{"compound": "Al7BN8", "space_group": "Cm", "system": "Si on N's site, an ordered alloy, on the 2a site with 1 B + 3 Al neighbours at a mean 1.83 Å", "method": "DD-RSH-CAM", "distance from the Si atom to its nearest neighbour, N (charge +5) [Å]": 1.77, "displacement of the Si atom from the lattice site (charge +5) [Å]": 1.58, "distance from the Si atom to its nearest neighbour, N (charge +4) [Å]": 1.78, "displacement of the Si atom from the lattice site (charge +4) [Å]": 1.41, "distance from the Si atom to its nearest neighbour, N (charge +3) [Å]": 1.84, "displacement of the Si atom from the lattice site (charge +3) [Å]": 1.32}
{"compound": "Si₃H₈* → SiH₃SiHSiH₃* + H* on Ni/Si-terminated NiSi(111) with 2.6 preadsorbed PF₃ per nm²", "system": "in-plane cell area 1.16 nm²", "method": "harmonic transition-state theory on r²SCAN+rVV10//rev-vdW-DF2", "remark": "the same calculation in rev-vdW-DF2 missed its lab check on clean surfaces' barriers; an adsorbed state may be short-lived", "log10 of the forward rate constant in s⁻¹ (200 °C)": 11.9, "log10 of the forward rate constant in s⁻¹ (300 °C)": 12.0, "log10 of the forward rate constant in s⁻¹ (400 °C)": 12.1}
{"compound": "Ga3AlP4", "space_group": "P-43m", "system": "vanadium (V, which isn't a vacancy) on Al's site, an ordered alloy", "method": "HSE06", "remark": "less sure for a partly filled d or f shell; this method missed its lab check", "transition level above valence band (0/-1) [eV]": 1.73, "transition level below conduction band (0/-1) [eV]": 0.56}
{"compound": "Al₀.₂₅Ga₀.₇₅N/Si₃N₄ heterostructure formed on the polar surfaces of Al₀.₂₅Ga₀.₇₅N", "system": "N atom (bonded to 2 Si at 1.72 to 1.77 Å and 1 Ga at 1.96 Å; 0.0 Å from the defect's centre; 1.3 Å into the amorphous Si3N4 from the interface at the metal face (0001) of Al0.25Ga0.75N) at an N dangling bond (backed by two Si and one Ga) (charge -1; 1.3 Å into the amorphous Si3N4 from the interface at the metal face (0001) of Al0.25Ga0.75N) in a stack", "method": "HSE06 ΔSCF", "remark": "atoms' shifts narrowly missed their lab check; one small model of the interface; includes this model's interface dipole", "core-level N 1s binding-energy shift (relative to the mean line inside the Al0.25Ga0.75N without the defect) [eV]": -0.75}
{"compound": "hydroxylated monoclinic HfO₂(001) surface (7.6 bridging OH/nm²)", "system": "Cl atom (bonded to Cl) of intact adsorbed Cl2, θ = 0.95 nm⁻²", "method": "r²SCAN on r²SCAN+rVV10 geometries", "remark": "less sure, as electrons probably drifted into a level that the hole pulls down", "Bader charge of Cl (with the core hole, counting its charge) [e]": 0.32, "adsorbate's gain of Bader electrons with the core hole (which overstates the charge transfer)": 0.46}
{"compound": "quartz (SiO₂)", "space_group": "P3₂21", "system": "Cuᵢ-Ga_{Si}, charge -1, spin 1/2, about C1 symmetry, nucleus: Ga with 4 O at 1.77 to 1.85 Å, part of the defect, 2.82 Å from the atom with the most spin", "method": "DD-PBE0 on HSE06 geometries", "remark": "this charge is never the stable one; the isotropic part lacks core polarization", "isotropic ⁶⁹Ga hyperfine coupling a [MHz]": 2.95, "axial ⁶⁹Ga hyperfine coupling b (A∥ = a + 2b) [MHz]": 0.27}
{"compound": "Si(100)-(2×1), with one H on each dimer atom", "system": "C atom (in a molecule with no bond to the surface; bonded to 3 H and N; one of 10 alike) of intact adsorbed Ta(NMe2)5, coverage 0.85 per nm²", "method": "r²SCAN ΔSCF on r²SCAN+rVV10 geometries", "remark": "its lab check passed, but had no case like this", "core-level C 1s binding energy (from the vacuum level of the adsorbate-free surface, calibrated to one measured line) [eV]": 289.74}
{"compound": "Ge–Ge bond cleavage by water in the Ge cluster model Ge(GeH₃)(OH)₂-GeH₃ in the aqueous phase", "system": "in pure water, 6 extra waters treated explicitly, direct reaction without adduct formation, not the most favorable pathway found", "method": "r²SCAN-D4/SMD//B3LYP-D4", "remark": "this method missed its lab check; ωB97M-V's barriers for Ge and SiGe are far above those from measured etch rates", "Gibbs energy barrier at 25 °C (largest rise from the reactants or any minimum reached first) [kJ/mol]": 123.8}
{"compound": "a free-standing (0001) film of 7 cation layers cut from wurtzite (P63mc) GaN", "system": "2×2 cell, with 3 × (OH⁻ added on the positive face and H⁺ added on the negative face), doped with 1 Al for Ga per 35 Å² cell, dopants in the middle layers", "method": "r²SCAN on r²SCAN+rVV10 geometries", "remark": "not checked against measurements; sensitive to the arrangement of H; its sign can depend on which middle layer the dopants took", "change on doping in the vacuum-level step (polarization's positive face minus polarization's negative face) [eV]": 0.05}
{"compound": "reaction Ru(C6H6)(chd)* → Ru(C6H6)* + chd* on Ru(10-15) precovered with 5.9 NH per nm²", "system": "1.69 nm² cell, chd: 1,3-cyclohexadiene", "method": "rev-vdW-DF2", "remark": "the barrier may be far too high, as the path may not begin at the reactant's lowest pose; the layer rearranges into a higher form than its reference, and a lower one may exist; the search may have missed a lower arrangement of the layer; DFT didn't follow the whole path", "Ru-C distance in the transition state (breaking bond) [Å]": 2.16, "magnitude of the transition state's imaginary frequency (rigid slab) [cm-1]": 113, "net Bader charge on the adsorbate in the transition state [e]": -0.52, "zero-point correction to the forward barrier [eV]": -0.07}
{"compound": "baddeleyite (ZrO₂)", "system": "La_{Zr}-Cl_{O}, charge +1, spin 1/2, on the O site with 3 Zr at a mean 2.09 Å, about C1 symmetry, nucleus: La with 6 O at 2.25 to 2.46 Å and 1 Cl at 2.84 Å, part of the defect, 3.75 Å from the atom with the most spin", "method": "PBEsol on HSE06 geometries", "remark": "this charge is never the stable one; the isotropic part lacks core polarization", "isotropic ¹³⁹La hyperfine coupling a [MHz]": -0.25, "axial ¹³⁹La hyperfine coupling b (A∥ = a + 2b) [MHz]": -0.44}
{"compound": "polar orthorhombic (Pca21) Hf0.5Zr0.5O2 with Y on 12.5% of the cation sites and compensating vacancies on 3.12% of the O sites", "system": "clamped to the polar phase's (111) plane at 0% biaxial strain, in its own lowest orientation, one quasi-random Hf14Zr14Y4O62 cell", "method": "HSE06 on r²SCAN+rVV10 geometries", "remark": "not checked against measurements", "energy relative to the polar Pca21 film [meV per formula unit]": 0.0}
{"compound": "clean InP(110)", "system": "reaction GaCl3(g) → GaCl2* + Cl* (dissociative adsorption; GaCl2 goes to the P atom and Cl to the In atom) at two bonded surface atoms (bare In and bare P), 1.47 nm² cell", "method": "transition-state theory on rev-vdW-DF2//r²SCAN+rVV10", "remark": "r2SCAN+rVV10 missed its lab check on barriers", "log10 of the rate constant of crossing the barrier in s⁻¹ (from the adsorbed state, 400 °C)": 7.2, "log10 of the rate constant of crossing the barrier in s⁻¹ (from the adsorbed state, 550 °C)": 8.2, "log10 of the rate constant of crossing the barrier in s⁻¹ (from the adsorbed state, 700 °C)": 9.0}
{"compound": "a-Si₃N₄ with 4.3 NH₂ sites/nm² and 4.3 NH sites/nm²", "system": "band of the symmetric N-H stretch of NH2 bonded to Si (2 modes per cell) at the reacting site before the step N-H* + Hf(NMe2)4 → N-Hf(NMe2)3* + HNMe2, in-plane cell area of 1.2 nm²", "method": "r²SCAN+rVV10", "remark": "such values missed their lab check in r2SCAN+rVV10; one small patch, and a learned potential made the glass", "harmonic wavenumber (intensity-weighted mean) [cm-1]": 3484, "anharmonic wavenumber (Morse estimate) [cm-1]": 3326, "harmonic wavenumber with D in place of H [cm-1]": 2520}
{"compound": "corundum (Al₂O₃)", "system": "Ge_{Al}-C_{O}, charge +1, spin 1, about C1 symmetry, nucleus: O with 4 Al at 1.86 to 2.04 Å, 2.57 Å from the atom with the most spin", "method": "DD-PBE0 on HSE06 geometries", "isotropic ¹⁷O hyperfine coupling a [MHz]": -18.3, "axial ¹⁷O hyperfine coupling b (A∥ = a + 2b) [MHz]": -6.14, "quadrupole coupling eQVzz/h of ¹⁷O [MHz]": 2.65, "net spin on the atom (in its Voronoi cell) [electrons]": 0.072}
{"compound": "clean (0001) surface of Co", "system": "reaction SiH3(NiPr2) → SiH3* + NiPr2* (dissociative adsorption), A = 0.84 nm² per surface cell", "method": "r²SCAN+rVV10", "remark": "not checked against measurements; crowded by its periodic images", "reaction energy (from the separated reactants to the product) [eV]": -2.21}